HSE06 on r2SCAN geometries gives an O atom (bonded to 1 Ga and 3 Zn; 3.04 Å from the defect) at interstitial H (charge +1; as a hydroxyl; nearest metals Ga at 2.4 Å, Zn at 2.5 Å, Zn at 2.6 Å, Zn at 2.8 Å and Ga at 2.9 Å) in Ga-Zn-O in the amorphous phase (Ga:Zn at. ratio 1:2) (remark: such values missed their lab check; a learned potential made the glass; includes a lasting rearrangement of the glass; the sign means little, as η is near 1) a ¹⁷O quadrupole coupling C_Q (eQV_zz/h) of -2.40 MHz.

r2SCAN predicts that an O atom (bonded to 3 Ga; 3.76 Å from the defect) (the higher in coupling of 2 such) at interstitial H (charge -1; as a hydroxyl; nearest metals Ga at 2.3 Å, Ga at 2.3 Å, Ga at 2.4 Å, Ga at 2.5 Å and Ga at 2.9 Å) in amorphous Ga2O3 (remark: such values missed their lab check; a learned potential made the glass; metals trap two of the electrons; includes a lasting rearrangement of the glass) has a ¹⁷O quadrupole coupling C_Q (eQV_zz/h) of 5.95 MHz and an electric field gradient asymmetry parameter of 0.72.

r2SCAN gives an O atom (bonded to 2 In and 2 Zn; 3.80 Å from the defect) at interstitial H (charge +1; as a hydroxyl; nearest metals Zn at 2.5 Å, In at 2.6 Å, Zn at 2.6 Å, Zn at 2.6 Å and In at 3.0 Å) in In-Zn-O in the amorphous phase (In:Zn at. ratio 1:2) (remark: such values missed their lab check; a learned potential made the glass; includes a lasting rearrangement of the glass) a ¹⁷O quadrupole coupling C_Q (eQV_zz/h) of -2.18 MHz and an electric field gradient asymmetry parameter of 0.45.

HSE06 on r2SCAN geometries gives an O atom (bonded to 4 In at 2.12 to 2.58 Å) in amorphous In-Ga oxide (In:Ga = 3:1) (defect-free, quenched sample 5) (remark: such values missed their lab check; a learned potential made the glass) a ¹⁷O quadrupole coupling C_Q (eQV_zz/h) of 7.00 MHz.

LAK on r2SCAN geometries gives an O atom (bonded to 1 In and 3 Zn; 2.96 Å from the defect) at an O vacancy holding one H (charge +1; as H on metal; the missing O was bonded to 4 Zn; nearest metals Zn at 1.9 Å, Zn at 2.0 Å, Zn at 2.0 Å, Zn at 2.6 Å and In at 3.0 Å) in amorphous In-Zn oxide (In:Zn = 1:5) (remark: such values missed their lab check; a learned potential made the glass) a ¹⁷O quadrupole coupling C_Q (eQV_zz/h) of 2.24 MHz.

HSE06 on r2SCAN geometries gives an O atom (bonded to 3 Ga; 3.41 Å from the defect) at interstitial H (charge -1; as a hydroxyl; nearest metals Ga at 2.4 Å, Zn at 2.5 Å, Ga at 2.7 Å, Zn at 2.8 Å and Ga at 2.9 Å) in amorphous Ga-Zn oxide (Ga:Zn = 2:1) (remark: such values missed their lab check; a learned potential made the glass; metals trap two of the electrons; includes a lasting rearrangement of the glass) a ¹⁷O quadrupole coupling C_Q (eQV_zz/h) of 5.42 MHz.

LAK on r2SCAN geometries gives an O atom (bonded to 2 In and 1 Ga; 3.84 Å from the defect) at interstitial H (charge +1; as a hydroxyl; nearest metals Ga at 2.6 Å, In at 2.7 Å, In at 2.7 Å, Ga at 3.0 Å and Zn at 3.4 Å) in amorphous InGaZnO4 (remark: such values missed their lab check; a learned potential made the glass; includes a lasting rearrangement of the glass) a ¹⁷O quadrupole coupling C_Q (eQV_zz/h) of 4.71 MHz.

r2SCAN gives an O atom (bonded to 1 In and 2 Ga; to 3 Ga without the defect; 3.64 Å from the defect) at interstitial H (charge -1; as a hydroxyl; nearest metals Ga at 2.4 Å, In at 2.6 Å, Ga at 2.7 Å, Ga at 2.8 Å and Ga at 3.1 Å) in In-Ga-O in the amorphous phase (In:Ga at. ratio 1:2) (remark: such values missed their lab check; a learned potential made the glass; metals trap two of the electrons, and in HSE06 such forms are almost never as stable as charge +1; includes a lasting rearrangement of the glass) a ¹⁷O quadrupole coupling C_Q (eQV_zz/h) of -4.47 MHz and an electric field gradient asymmetry parameter of 0.70.

LAK on r2SCAN geometries gives an O atom (bonded to 3 In and 1 Ga; 2.36 Å from the defect) at an O vacancy holding two H (charge +2; as one H on metal and a hydroxyl; the missing O was bonded to 2 In and 1 Ga; nearest metals Ga at 1.9 Å, In at 2.2 Å, In at 2.2 Å, In at 3.4 Å and In at 3.7 Å) in amorphous In-Ga oxide (In:Ga = 2:1) (remark: such values missed their lab check; a learned potential made the glass) a ¹⁷O quadrupole coupling C_Q (eQV_zz/h) of 2.05 MHz.

HSE06 on r2SCAN geometries predicts that an O atom (bonded to 1 In and 3 Ga at 1.91 to 2.33 Å) in a-In–Ga–Zn–O with cation ratio In:Ga:Zn = 3:1:1 (defect-free, quenched sample 8) (remark: such values missed their lab check; a learned potential made the glass) has a ¹⁷O quadrupole coupling C_Q (eQV_zz/h) of 3.41 MHz.

HSE06 on r2SCAN geometries gives an O atom (bonded to 4 In at 2.03 to 2.50 Å) in a-In–Ga–Zn–O with cation ratio In:Ga:Zn = 10:1:1 (defect-free, quenched sample 6) (remark: such values missed their lab check; a learned potential made the glass) a ¹⁷O quadrupole coupling C_Q (eQV_zz/h) of -3.12 MHz.

LAK on r2SCAN geometries predicts that an O atom (bonded to 1 In and 4 Zn; 2.83 Å from the defect) at interstitial H (charge -1; as H on metal; nearest metals Zn at 1.7 Å, Zn at 1.9 Å, Zn at 2.5 Å, Zn at 2.8 Å and Zn at 3.1 Å) in a-In–Ga–Zn–O with cation ratio In:Ga:Zn = 2:1:3 (remark: such values missed their lab check; a learned potential made the glass; usually not the lowest form at this charge; includes a lasting rearrangement of the glass) has a ¹⁷O quadrupole coupling C_Q (eQV_zz/h) of 1.67 MHz.